{"formula": "Ba3 Sn2", "sg": "P4/mbm", "case": "(100)-oriented surface", "xc": "DFT (r2SCAN)", "E_vac − E_F [eV]": 2.2}
{"formula": "Ti3C2N", "sg": "Immm", "case": "(010) surface", "xc": "DFT (r2SCAN)", "E_vac − E_F [eV]": 3.7}
{"formula": "Al3 Cu5", "sg": "Cmmm", "case": "(221)-oriented surface", "xc": "DFT (r2SCAN)", "E_vac − E_F [eV]": 4.8}
{"formula": "Zr5Sb3S", "sg": "P63/mcm", "case": "(10-11) surface", "xc": "DFT (r2SCAN)", "E_vac − E_F [eV]": 3.7}
{"formula": "Fe5 Ge1 Ni6", "sg": "Immm", "case": "(123)-oriented surface", "xc": "DFT (r2SCAN)", "E_vac − E_F [eV]": 4.8}
{"formula": "Al2 O1 Ti3", "sg": "P4_132", "case": "(520)-oriented surface", "xc": "DFT (r2SCAN)", "E_vac − E_F [eV]": 3.9}
{"formula": "Sc3Cu2Ag", "sg": "P4/mmm", "case": "(103) surface", "xc": "r2SCAN+rVV10", "E_vac − E_F [eV]": 3.7}
{"formula": "Al1 Co3 Sc2", "sg": "R-3m", "case": "(11-23)-oriented surface", "xc": "r2SCAN+rVV10", "E_vac − E_F [eV]": 3.9}
{"formula": "Al2 Mg3", "sg": "P4_132", "case": "(211)-oriented surface", "xc": "DFT (r2SCAN)", "E_vac − E_F [eV]": 3.7}
{"formula": "Al3 Pd2 Ti1", "sg": "P4/mmm", "case": "(103)-oriented surface", "xc": "DFT (r2SCAN)", "E_vac − E_F [eV]": 4.8}
{"formula": "Sb1 Te2", "sg": "P-3m1", "case": "(01-11)-oriented surface", "xc": "rev-vdW-DF2", "E_vac − E_F [eV]": 4.6}
{"formula": "Ga1 Sb2 Ti5", "sg": "I4/mcm", "case": "(001)-oriented surface", "xc": "DFT (r2SCAN)", "E_vac − E_F [eV]": 3.7}